{"compound": "GeO₆Pt₂", "space_group": "C2/m", "system": "negative charge carriers (e⁻)", "method": "r²SCAN with spin–orbit coupling", "maximum PF/τ at 300 K [×10¹⁰ W/(m K² s)]": 6.9, "maximum PF/τ at 600 K [×10¹⁰ W/(m K² s)]": 23, "maximum PF/τ at 900 K [×10¹⁰ W/(m K² s)]": 41}
{"compound": "BaCrO₈P₂", "space_group": "C2/m", "method": "HSE06", "electronic dielectric constant": 3.66, "optical index n": 1.91, "birefringence δ": 0.313, "reflectivity below the band gap": 0.098, "electronic polarizability α_e [Å³ per formula unit]": 17.8}
{"compound": "ordered Sr₀.₅Ca₀.₅O", "space_group": "R3̄m", "system": "at 300 K", "method": "r2SCAN", "50% thermal conductivity accumulation frequency at 100 nm grain size [1/cm]": 114, "90% thermal conductivity accumulation frequency at 100 nm grain size [1/cm]": 279}
{"compound": "ammonium aluminium carbonate hydroxide", "space_group": "Pnma", "system": "negative charge carriers (e⁻)", "method": "r²SCAN with spin–orbit coupling", "thermoelectric power at 900 K and a carrier density of 1e+18 cm⁻³ [uV/K]": -604, "thermoelectric power at 900 K and a carrier density of 1e+19 cm⁻³ [uV/K]": -407, "thermoelectric power at 900 K and a carrier density of 1e+20 cm⁻³ [uV/K]": -222, "thermoelectric power at 900 K and a carrier density of 1e+21 cm⁻³ [uV/K]": -90}
{"compound": "B₄BaO₁₂Sb₂", "space_group": "C2/c", "system": "at 600 K", "method": "r2SCAN", "size of cubic forces relative to harmonic forces in per cent for classical thermal motion": 18, "four-phonon percentage of the total scattering rate of heat-carrying phonons": 23, "percentage of κ_lat carried by phonon coherences": 35}
{"compound": "BiPdSbO6", "space_group": "P-31c", "system": "at 300 K", "method": "r2SCAN", "size of cubic forces relative to harmonic forces in per cent for classical thermal motion": 14, "four-phonon percentage of the total scattering rate of heat-carrying phonons": 7, "percentage of κ_lat carried by phonon coherences": 5}
{"compound": "MnS₃Zn₂", "space_group": "Cc", "method": "r2SCAN", "average vibrational frequency of the zinc atoms [1/cm]": 147, "average vibrational frequency of the manganese atoms [1/cm]": 168, "average vibrational frequency of the sulfur atoms [1/cm]": 266}
{"compound": "α-manganese(II) orthogermanate", "method": "r²SCAN+U", "one-dimensional r.m.s. amplitude of vibration of manganese atoms at 0 K [Å]": 0.045, "one-dimensional r.m.s. amplitude of vibration of germanium atoms at 0 K [Å]": 0.036, "one-dimensional r.m.s. amplitude of vibration of oxygen atoms at 0 K [Å]": 0.057}
{"compound": "AsCa₄OSb", "space_group": "I4mm", "system": "negative charge carriers (e⁻)", "method": "HSE06 with spin–orbit coupling", "maximum PF/τ at 300 K [×10¹⁰ W/(m K² s)]": 2.8, "maximum PF/τ at 600 K [×10¹⁰ W/(m K² s)]": 9.4, "maximum PF/τ at 900 K [×10¹⁰ W/(m K² s)]": 21}
{"compound": "MgO₅Sn₂", "space_group": "Cmcm", "method": "r2SCAN", "calculated direct band gap [eV]": 2.77, "calculated band-gap energy (incl. SOC) [eV]": 2.63}
{"compound": "Ba₂IrO₆Zn", "space_group": "Fm3̄m", "system": "at 600 K", "method": "r2SCAN", "phonon frequency below which 50% of the heat is carried [1/cm]": 75, "phonon frequency below which 90% of the heat is carried [1/cm]": 200}
{"compound": "CaSSeSr", "space_group": "R3m", "method": "r²SCAN and r²SCAN+rVV10", "remark": "signs depend on the cell's orientation", "Pockels coefficient r33 [pm/V]": 0.18, "Pockels coefficient r22 [pm/V]": 0.06, "Pockels coefficient r13 [pm/V]": 0.04, "Pockels coefficient r51 [pm/V]": 0.04}
{"compound": "Cu2HgGeSeS3", "space_group": "Cm", "system": "at 300 K", "method": "r2SCAN", "phonon frequency below which 50% of the heat is carried [1/cm]": 26, "phonon frequency below which 90% of the heat is carried [1/cm]": 84}
{"compound": "NiPRh", "space_group": "P4/nmm", "system": "Ni 2p core level, reference: NiAl, in space group 221", "method": "r2SCAN", "Fermi-referenced E_B [eV]": 853.15, "BE shift [eV]": 0.35, "initial-state shift [eV]": 0.30, "screening contribution to the core-level shift [eV]": 0.05}
{"compound": "ordered Mg₀.₂₅Zn₀.₇₅Te", "space_group": "I4̄2m", "method": "r²SCAN and r²SCAN+rVV10", "remark": "signs depend on the cell's orientation", "ionic contribution to the clamped EO tensor element r63 [pm/V]": 0.11, "ionic contribution to the clamped EO tensor element r41 [pm/V]": 0.06}
{"compound": "GeI₂La₂", "space_group": "R3̄m", "method": "r²SCAN with spin–orbit coupling", "remark": "The undoped crystal's own electrons and holes change the coefficient by 10 μV/K or more up to 10¹⁹ per cm³ at 600 K and up to 10²⁰ at 900 K, and the second set's often at heavier doping and lower temperature too. Those values, of which some even have their sign reversed, hang on the gap, and on giving electrons and holes the same relaxation time. r2SCAN usually makes a gap too narrow. HSE06 gives these bands a gap of 0.60 eV", "equilibrium electron-hole pair density of the undoped crystal at 300 K [cm^-3]": 2.7e+15, "equilibrium electron-hole pair density of the undoped crystal at 600 K [cm^-3]": 1.7e+18, "equilibrium electron-hole pair density of the undoped crystal at 900 K [cm^-3]": 1.9e+19}